Simulation summary

DD-PBE0 on HSE06 geometries gives substitutional In complexed with a Cr interstitial defect in elemental silicon (charge +1, spin 2, about Cs symmetry, nucleus: Si with 4 Si at 2.33 to 2.36 Å, 4.89 Å from the atom with the most spin) (remark: the isotropic part lacks core polarization) a Fermi-contact hyperfine coupling a for silicon-29 of -7.69 MHz and an anisotropic ²⁹Si hyperfine constant b (A∥ = a + 2b) of -0.83 MHz.
DFT-HSE06 gives Ga substituting for Si complexed with a native C interstitial in 4H-carborundum (4H polytype, charge 0, spin 1/2, on the quasi-cubic site of Si, about Cs symmetry, nucleus: Si with 4 C at 1.79 to 1.86 Å, 1.79 Å from the atom with the most spin, mean of 2 alike) (remark: the isotropic part lacks core polarization) a Fermi-contact hyperfine coupling a for silicon-29 of -84.9 MHz and an anisotropic ²⁹Si hyperfine constant b (A∥ = a + 2b) of -11.4 MHz.